First-principles data

Compound & Space group & System & Method & Remark & Formation energy [eV] \\
\hline
CrMn₃S₆ & #148 & neutral missing Mn atom (VMn) (site 2 of 2), 30-atom cell, from the pure elements & HSE & doubtful: it includes the strain energy of another functional's geometry & 2.1 \\
ScFe₈Al₃ & #156 & neutral missing Fe atom (VFe) (site 1 of 4), 36-atom cell, from the pure elements & GGA-PBEsol & doubtful & 1.9 \\
SrRhGe₃ & #107 & neutral missing Ge atom (VGe) (4-fold site), 25-atom cell, from the pure elements & r²SCAN & - & 1.6 \\
Hf₄FeIr₃ & #139 & neutral missing Ir atom (VIr) (8-fold site), 32-atom cell, from the pure elements & r²SCAN & doubtful & 3.0 \\
ScAg₂Zn & #99 & neutral antisite Ag on the Sc sublattice (AgSc), 32-atom cell, from the pure elements & r²SCAN & - & 0.8 \\
Hf₂TaS₂Se₄ & #156 & neutral antisite Ta on the Hf sublattice (TaHf) (next to 3 S and 3 Se), 36-atom cell, from the pure elements & HSE06+D3(BJ) & doubtful: it includes the strain energy of another functional's geometry & 2.4 \\
RuNiGaAl & Pmmm & neutral Ru-on-Ni antisite, 32-atom cell, from the pure elements & HSE & doubtful: it includes the strain energy of another functional's geometry & -0.2 \\
Sc₄SiTe₃ & #13 & neutral missing Si atom (VSi), 32-atom cell, from the pure elements & HSE & doubtful: it includes the strain energy of another functional's geometry & 3.5 \\
KMnSbCl₆ & #149 & neutral Cu interstitial (Cuᵢ), 27-atom cell, from the pure elements & r²SCAN & - & 1.2 \\
CdHg₄ZnS₆ & #8 & neutral missing Hg atom (VHg) (site 1 of 2), 36-atom cell, from the pure elements & PET-OMAD-S (machine-learned potential) & - & 2.6 \\
Mg₄IrPdIn₂ & #187 & neutral missing Ir atom (VIr), 32-atom cell, from the pure elements & vdW-DF-cx & doubtful: it includes the strain energy of another functional's geometry & 1.5 \\
AuSn₂Sb & #166 & neutral antisite Au on the Sn sublattice (AuSn), 28-atom cell, from the pure elements & PET-OMat-S (machine-learned potential) & - & 0.3 \\
BeAl₂Te₄ & #82 & neutral Xe interstitial (Xeᵢ), 35-atom cell, from the pure elements & PET-OMat-S (machine-learned potential) & - & 4.5 \\
HfV₃O₈ & #8 & neutral missing vanadium atom (Va_V) (site 2 of 3), 36-atom cell, from the pure elements & GGA-PBEsol & - & 3.7 \\
HgGa₂S₂Se₂ & #1 & neutral missing S atom (VS) (site 2 of 2), 35-atom cell, from the pure elements & MACE-MPA-0 (machine-learned potential) & - & 1.8 \\
Nb₄Ru₅Zn & #123 & neutral missing Zn atom (VZn), 40-atom cell, from the pure elements & MACE-MPA-0 (machine-learned potential) & - & 1.9 \\
Ir₂AuZn₃ & #65 & neutral antisite Au on the Ir sublattice (AuIr), 24-atom cell, from the pure elements & BEEF-vdW & doubtful: it includes the strain energy of another functional's geometry & 0.6 \\
TiSn₄Se₁₀ & #164 & neutral missing Se atom (VSe) (site 5 of 5), 45-atom cell, from the pure elements & r²SCAN+D3(BJ) & - & 1.5 \\
pyrochlore Ca₂Sb₂O₇ & - & neutral missing O atom (VO) (next to 4 Ca), 44-atom cell, from the pure elements & r²SCAN & - & 5.0 \\
MgZr₂Mo & #123 & neutral H interstitial (Hᵢ), 32-atom cell, from the pure elements & GGA-PBEsol & - & -0.6 \\
HfTiZnGa & #119 & neutral antisite Ti on the Ga sublattice (TiGa), 32-atom cell, from the pure elements & r²SCAN+D3(BJ)+SOC & - & 1.6 \\
Zr6CoSe2 & P31m & neutral Se vacancy, 27-atom cell, from the pure elements & HSE & doubtful: it includes the strain energy of another functional's geometry & 5.0 \\
CaAu7 & Fm-3m & neutral Au vacancy (next to 12 Au), 32-atom cell, Au-rich & GGA-PBEsol & - & 0.8 \\
ordered Cd₀.₄Hg₀.₆Te & #8 & neutral missing Cd atom (VCd), 30-atom cell, from the pure elements & HSE & doubtful: it includes the strain energy of another functional's geometry & 3.0 \\
La₂Rh₃AuGa₄ & #115 & neutral missing Rh atom (VRh) (4-fold site), 30-atom cell, from the pure elements & HSE & doubtful: it includes the strain energy of another functional's geometry & 1.3 \\
RuCoNi2Al4 & P4/mmm & neutral Al-on-Co antisite, 32-atom cell, from the pure elements & GGA-PBEsol & - & 1.8 \\
SrLaSi₃ & #63 & neutral Si self-interstitial (Siᵢ), 30-atom cell, from the pure elements & BLYP & doubtful: it includes the strain energy of another functional's geometry & 3.1 \\
ordered Mg₀.₇₅Cd₀.₂₅Se & #215 & neutral missing Cd atom (VCd), 32-atom cell, from the pure elements & r²SCAN & - & 4.4 \\
EuC₂ & #139 & neutral O interstitial (Oᵢ), 24-atom cell, C-rich & HSE & doubtful: it includes the strain energy of another functional's geometry & -1.6 \\
K₅CoSeO₂ & #123 & neutral missing O atom (VO), 36-atom cell, from the pure elements & r²SCAN & - & 6.1 \\
ThSi2 & P6/mmm & neutral Si interstitial, 24-atom cell, Si-rich & GGA-PBEsol & - & 3.5 \\
CuGaSiSe₄ & #82 & neutral missing Cu atom (VCu), 35-atom cell, from the pure elements & LDA & doubtful: it includes the strain energy of another functional's geometry & 1.0 \\